DFT results

DFT-PBE gives a (010)-oriented As1 Ga5 P4 surface (#8) (5.9 Å film) a mean NN distance of 2.376 Å, a z_max − z_min of the slab's atomic positions of 4.543 Å and a minimum nearest-neighbour distance of 2.346 Å.

DFT-PBEsol gives the (001) surface of BaSi (Cmcm) (10.2 Å film) a mean NN distance of 2.873 Å, a z_max − z_min of the slab's atomic positions of 8.845 Å and a minimum nearest-neighbour distance of 2.375 Å.

rev-vdW-DF2 gives a sheet of Ni2 Sb1 Te2 (#194) (3 layers) a mean NN distance of 2.579 Å, a height difference Δz between the highest and lowest atoms of 20.88 Å and an average spacing between neighboring layers of 7.875 Å.

DFT-PBEsol gives a (111) film of Cu1 Ni3 (about 8 Å thick, with Ag for the outermost Cu) a mean NN distance of 2.428 Å, a height difference Δz between the highest and lowest atoms of 6.867 Å and a distance from a substituted site to the nearest host atom in the film of 2.510 Å.

r²SCAN+D3(BJ) gives a sheet of Pt2 S1 Se3 (#6) (2 layers) a mean NN distance of 2.453 Å, a height difference Δz between the highest and lowest atoms of 8.081 Å and an average spacing between neighboring layers of 5.371 Å.

DFT-PBEsol gives the (110) surface of Fe2CoNiB2 (Fmm2) (7.1 Å film) a mean NN distance of 2.024 Å, a z_max − z_min of the slab's atomic positions of 6.331 Å and a minimum nearest-neighbour distance of 1.925 Å.

DFT (LDA) gives a (100)-oriented S2 Sc2 Se1 surface (#119) (7.5 Å film) a mean NN distance of 2.450 Å, a z_max − z_min of the slab's atomic positions of 6.195 Å and a minimum nearest-neighbour distance of 2.305 Å.

DFT-PBEsol gives a (001)-oriented B27 FeB surface (5.9 Å film) a mean NN distance of 1.894 Å, a z_max − z_min of the slab's atomic positions of 4.898 Å and a minimum nearest-neighbour distance of 1.678 Å.

DFT-PBE predicts that a (100)-oriented Al1 In1 N2 surface (#33) (5.8 Å film) has a mean NN distance of 1.879 Å, a z_max − z_min of the slab's atomic positions of 3.904 Å and a minimum nearest-neighbour distance of 1.779 Å.

DFT-PBE gives the (10-10) surface of Lu (P63/mmc) (12.2 Å film) a mean NN distance of 3.351 Å, a z_max − z_min of the slab's atomic positions of 9.975 Å and a minimum nearest-neighbour distance of 3.302 Å.

DFT-PBEsol gives the (110) surface of NbTaC2 (P4/mmm) (6.7 Å film) a mean NN distance of 2.148 Å, a z_max − z_min of the slab's atomic positions of 4.613 Å and a minimum nearest-neighbour distance of 2.071 Å.

DFT-PBEsol predicts that the (10-10) surface of Na2Pt (P63/mmc) (4.2 Å film) has a mean NN distance of 2.718 Å, a z_max − z_min of the slab's atomic positions of 4.721 Å and a minimum nearest-neighbour distance of 2.641 Å.

DFT-PBE gives a (100)-oriented O1 Te1 V1 surface (#65) (6.4 Å film) a mean NN distance of 2.067 Å, a z_max − z_min of the slab's atomic positions of 5.628 Å and a minimum nearest-neighbour distance of 1.715 Å.

DFT (LDA) gives a (100)-oriented As3 Ga2 In1 surface (#44) (4.1 Å film) a mean NN distance of 2.421 Å, a z_max − z_min of the slab's atomic positions of 2.569 Å and a minimum nearest-neighbour distance of 2.386 Å.

DFT-PBE gives a (010)-oriented Mo2 Ta1 W1 surface (#35) (4.6 Å film) a mean NN distance of 2.585 Å, a z_max − z_min of the slab's atomic positions of 2.384 Å and a minimum nearest-neighbour distance of 2.504 Å.

DFT-PBEsol predicts that a (010)-oriented N2 Ti1 Zr1 surface (#12) (4.7 Å film) has a mean NN distance of 2.101 Å, a z_max − z_min of the slab's atomic positions of 3.019 Å and a minimum nearest-neighbour distance of 2.022 Å.